PBEsol run on HfNbC2 (Pmmn) finished: Debye temperature from elastic constants = 640.7 K
HSEsol run on LaPdZn₂Al (Imm2) finished: Debye temperature from elastic constants = 248.8 K
PBEsol run on Ti2TaNbC4 (Pmmm) finished: Debye temperature from elastic constants = 771.8 K
PBEsol run on MgRh₂In (P4/mmm) finished: Debye temperature from elastic constants = 390.1 K
LDA run on SrSnSSe (Pmm2) finished: Debye temperature from elastic constants = 240.6 K
PBEsol run on Rb₂HI (P4/mmm) finished: Debye temperature from elastic constants = 136.3 K
PBEsol run on MoSiC₂ (R3m) finished: Debye temperature from elastic constants = 635.0 K
PBEsol run on InAlTe2 (Cc) finished: Debye temperature from elastic constants = 177.6 K